Calculated properties

At the scalar-relativistic CCSD(T) level, an isolated pair of neutral Ga atoms (lowest electronic state found, relative to the separate atoms) (remark: not checked against measurements) shows an interaction energy (1.3 Å apart) of 25.08 eV, an interaction energy (1.4 Å apart) of 16.00 eV, an interaction energy (1.5 Å apart) of 10.07 eV, an interaction energy (1.6 Å apart) of 6.125 eV, an interaction energy (1.8 Å apart) of 1.702 eV and an interaction energy (2 Å apart) of -0.249 eV.
According to scalar-relativistic MP2, an isolated pair of neutral He and As atoms (lowest electronic state found, relative to the separate atoms) (remark: not checked against measurements) has an interaction energy (1.3 Å apart) of 4.706 eV, an interaction energy (1.4 Å apart) of 3.712 eV, an interaction energy (1.5 Å apart) of 3.095 eV, an interaction energy (1.6 Å apart) of 2.705 eV, an interaction energy (1.8 Å apart) of 1.840 eV and an interaction energy (2 Å apart) of 1.029 eV.
According to scalar-relativistic LDA, the Cd–Sb pair (neutral atoms, isolated) (state: lowest found, energy reference: free atoms) (remark: not checked against measurements) has an interaction energy (1.4 Å apart) of 47.27 eV, an interaction energy (1.5 Å apart) of 30.57 eV, an interaction energy (1.6 Å apart) of 19.72 eV, an interaction energy (1.8 Å apart) of 7.897 eV, an interaction energy (2 Å apart) of 2.713 eV and an interaction energy (2.2 Å apart) of 0.516 eV.
At the scalar-relativistic Hartree-Fock level, the Be–Ca pair (neutral atoms, isolated) (state: lowest found, energy reference: free atoms) (remark: not checked against measurements) shows an interaction energy (1.3 Å apart) of 11.07 eV, an interaction energy (1.4 Å apart) of 8.524 eV, an interaction energy (1.5 Å apart) of 6.752 eV, an interaction energy (1.6 Å apart) of 5.442 eV, an interaction energy (1.8 Å apart) of 3.614 eV and an interaction energy (2 Å apart) of 2.481 eV.
According to scalar-relativistic CCSD(T), an isolated pair of neutral Ca and Sn atoms (lowest electronic state found, relative to the separate atoms) (remark: not checked against measurements) has an interaction energy (2.2 Å apart) of 2.129 eV, an interaction energy (2.4 Å apart) of 0.393 eV and an interaction energy (2.6 Å apart) of -0.518 eV.
At the scalar-relativistic PBE0 level, the Mg–Ta pair (neutral atoms, isolated) (state: lowest found, energy reference: free atoms) (remark: not checked against measurements; lacks spin-orbit coupling, which matters here) shows an interaction energy (2.6 Å apart) of -0.378 eV.
According to scalar-relativistic LDA, the Kr–Ta pair (neutral atoms, isolated) (state: lowest found, energy reference: free atoms) (remark: not checked against measurements; lacks spin-orbit coupling, which matters here) has an interaction energy (1.8 Å apart) of 7.793 eV, an interaction energy (2 Å apart) of 3.099 eV, an interaction energy (2.2 Å apart) of 1.085 eV, an interaction energy (2.4 Å apart) of 0.287 eV, an interaction energy (2.6 Å apart) of -0.001 eV and an interaction energy (2.8 Å apart) of -0.098 eV.
At the scalar-relativistic LDA level, the Be–Fe pair (neutral atoms, isolated) (state: lowest found, energy reference: free atoms) (remark: not checked against measurements) shows an interaction energy (1.4 Å apart) of 0.247 eV, an interaction energy (1.5 Å apart) of -0.718 eV, an interaction energy (1.6 Å apart) of -1.281 eV, an interaction energy (1.8 Å apart) of -1.497 eV and an interaction energy (2 Å apart) of -1.754 eV.
According to scalar-relativistic MP2, the N–Ta pair (neutral atoms, isolated) (state: lowest found, energy reference: free atoms) (remark: not checked against measurements) has an interaction energy (0.5 Å apart) of 758.2 eV and an interaction energy (0.6 Å apart) of 416.9 eV.
At the scalar-relativistic ωB97M-V level, the C–Zr pair (neutral atoms, isolated) (state: lowest found, energy reference: free atoms) (remark: not checked against measurements) shows an interaction energy (0.9 Å apart) of 62.26 eV, an interaction energy (1 Å apart) of 34.66 eV, an interaction energy (1.1 Å apart) of 17.84 eV, an interaction energy (1.2 Å apart) of 7.802 eV, an interaction energy (1.3 Å apart) of 1.832 eV and an interaction energy (1.4 Å apart) of -1.654 eV.
According to scalar-relativistic MP2, an isolated pair of neutral He and In atoms (lowest electronic state found, relative to the separate atoms) (remark: not checked against measurements) has an interaction energy (0.07 Å apart) of 11401.1 eV, an interaction energy (0.1 Å apart) of 6611.1 eV, an interaction energy (0.125 Å apart) of 4561.4 eV, an interaction energy (0.15 Å apart) of 3317.7 eV, an interaction energy (0.2 Å apart) of 1969.9 eV and an interaction energy (0.25 Å apart) of 1280.2 eV.
According to scalar-relativistic CCSD(T), the K–Re pair (neutral atoms, isolated) (state: lowest found, energy reference: free atoms) (remark: not checked against measurements; lacks spin-orbit coupling, which matters here) has an interaction energy (1.6 Å apart) of 12.60 eV, an interaction energy (1.8 Å apart) of 6.148 eV, an interaction energy (2 Å apart) of 3.545 eV and an interaction energy (2.2 Å apart) of 1.982 eV.
According to scalar-relativistic ωB97M-V, the Zn–Cs pair (neutral atoms, isolated) (state: lowest found, energy reference: free atoms) (remark: not checked against measurements) has an interaction energy (1.3 Å apart) of 53.08 eV, an interaction energy (1.4 Å apart) of 36.93 eV, an interaction energy (1.5 Å apart) of 26.06 eV, an interaction energy (1.6 Å apart) of 18.64 eV, an interaction energy (1.8 Å apart) of 10.01 eV and an interaction energy (2 Å apart) of 5.717 eV.
At the scalar-relativistic LDA level, the He–Rb pair (neutral atoms, isolated) (state: lowest found, energy reference: free atoms) (remark: not checked against measurements) shows an interaction energy (2.2 Å apart) of 0.350 eV, an interaction energy (2.4 Å apart) of 0.190 eV, an interaction energy (2.6 Å apart) of 0.115 eV, an interaction energy (2.8 Å apart) of 0.077 eV, an interaction energy (3 Å apart) of 0.054 eV and an interaction energy (3.25 Å apart) of 0.035 eV.
According to scalar-relativistic MP2, the Zn–Se pair (neutral atoms, isolated) (state: lowest found, energy reference: free atoms) (remark: not checked against measurements) has an interaction energy (0.8 Å apart) of 298.6 eV, an interaction energy (0.9 Å apart) of 171.6 eV, an interaction energy (1 Å apart) of 102.4 eV, an interaction energy (1.1 Å apart) of 62.89 eV, an interaction energy (1.2 Å apart) of 39.15 eV and an interaction energy (1.3 Å apart) of 24.29 eV.
According to scalar-relativistic LDA, an isolated pair of neutral Cl and Cu atoms (lowest electronic state found, relative to the separate atoms) (remark: not checked against measurements) has an interaction energy (0.2 Å apart) of 9300.6 eV, an interaction energy (0.25 Å apart) of 5796.6 eV, an interaction energy (0.3 Å apart) of 3746.3 eV, an interaction energy (0.35 Å apart) of 2507.3 eV, an interaction energy (0.4 Å apart) of 1746.6 eV and an interaction energy (0.45 Å apart) of 1264.7 eV.